## solid Ti2(OiPr)6Cl2, crystalline molecular solid of P43212 symmetry, 4 formula units per primitive unit cell
r2SCAN-D4//rev-vdW-DF2 results
remark: the same calculation in rev-vdW-DF2 missed its lab check on differences between like compounds; melting and decomposition are ignored; this method overstates metal-organics' vapor pressures, on average over tenfold; a very soft mode may overstate the entropy and pressure
log10 of the 0 °C saturation vapor pressure in Pa: -0.3
log10 of the 25 °C saturation vapor pressure in Pa: 1.4
log10 of the 50 °C saturation vapor pressure in Pa: 2.8
log10 of the 100 °C saturation vapor pressure in Pa: 5.0
temperature at which the vapour pressure of the solid reaches 1 Torr: 311 K